DFT results

Q: What does DFT-r2SCAN give for Ag₄Au₈Sb (Pmm2)?
A: The mean Bader basin volume (Ag) is 16.2 Å³, the mean Bader basin volume (Au) is 19.2 Å³ and the mean Bader basin volume (Sb) is 26.8 Å³.

Task: estimate the DFT-r2SCAN result for Sc2NiGe3 (Cm).
Answer: mean Bader basin volume (Sc) 11.5 Å³, mean Bader basin volume (Ni) 15.5 Å³ and mean Bader basin volume (Ge) 20.7 Å³

Q: What does r²SCAN+rVV10 give for In₄Se₃ (Pnnm)?
A: The mean Bader basin volume (In) is 24.4 Å³ and the mean Bader basin volume (Se) is 32.1 Å³.

Task: estimate the DFT-r2SCAN result for MgCu2-type SrAl₂ (Fd-3m).
Answer: mean Bader basin volume (Sr) 19.6 Å³ and mean Bader basin volume (Al) 25.4 Å³

Q: What does DFT-r2SCAN give for SrMgAu₅ (I-4m2)?
A: The mean Bader basin volume (Sr) is 17.2 Å³, the mean Bader basin volume (Mg) is 6.0 Å³ and the mean Bader basin volume (Au) is 23.6 Å³.

Task: estimate the DFT-r2SCAN result for CrCoRuSi (F-43m).
Answer: mean Bader basin volume (Cr) 9.2 Å³, mean Bader basin volume (Co) 11.1 Å³, mean Bader basin volume (Ru) 16.1 Å³ and mean Bader basin volume (Si) 11.4 Å³

Q: What does DFT-r2SCAN give for TiIr₆Zn₅ (Immm)?
A: The mean Bader basin volume (Ti) is 8.3 Å³, the mean Bader basin volume (Ir) is 18.0 Å³ and the mean Bader basin volume (Zn) is 9.6 Å³.

Q: What does DFT-r2SCAN give for NiCuSn₂ (P-3m1)?
A: The mean Bader basin volume (Ni) is 14.2 Å³, the mean Bader basin volume (Cu) is 14.5 Å³ and the mean Bader basin volume (Sn) is 21.1 Å³.